Simulation summary

| Crystal | Symmetry | Case | Method | Remark | net magnetic moment μ [Bohr magnetons per atom] | experimental value |
|---|---|---|---|---|---|---|
| PtNi5 | Cmmm | - | DFT (PBEsol) | - | 0.59 | - |
| YCr2GeSi | I4mm, no. 107 | - | DFT (PBEsol) | not the ground state | 0.22 | - |
| Ba-Ni-Ag compound BaNi3Ag2 | P6/mmm, no. 191 | keeping the BaPt3Ag2 lattice | DFT-LDA | - | 0.02 | - |
| Ba2MnTeO6 | Fm-3m, no. 225 | - | PBEsol+U | not the ground state | 0.50 | - |
| RbOsF6 | R-3 | - | r2SCAN+SOC | - | 0.36 | - |
| Lu-Sc-Ti-Co compound LuScTi4Co6 | I4/mmm, no. 139 | - | DFT (r2SCAN) | - | 0.35 | - |
| Sr2Mn2OTe2F2 | I4/mmm, no. 139 | -1.5% strain along [110], no Poisson relaxation | LDA+U | - | 0.00 | - |
| lanthanum manganese silicide (LaMnSi) | P4/nmm, no. 129 | - | DFT-LDA | - | 0.62 | saturation moment per atom = 0.08 μB (PbFCl type) |
| Ag-Ni compound AgNi5 | Pmmm, no. 47 | - | HSEsol | doubtful: the cell isn't fully relaxed | 0.72 | - |
| Ta-Co-Ga compound TaCo2Ga | I4/mmm, no. 139 | - | DFT (r2SCAN) | - | 0.50 | - |
| gadolinium scandium indium oxide (Gd2ScInO) | P4/mmm, no. 123 | - | WC | not the ground state | 2.84 | - |
| Co-Ni-Al compound Co2NiAl | P4/mmm, no. 123 | - | mBEEF | - | 0.74 | - |
| Ag2TiInO4 | C2/m | - | DFT (PBEsol) | not the ground state | 0.00 | - |
| Fe-Zn compound FeZn | Pm-3m, no. 221 | - | DFT (PBEsol) | - | 1.03 | - |
| Ti-Cu-Zn compound Ti3Cu2Zn | P4/mmm, no. 123 | keeping the Sc3Cu2Zn lattice | LAK | - | 0.50 | - |
| Pt-Co-Ni compound Pt2CoNi | C2/m, no. 12 | - | DFT (r2SCAN) | - | 0.85 | - |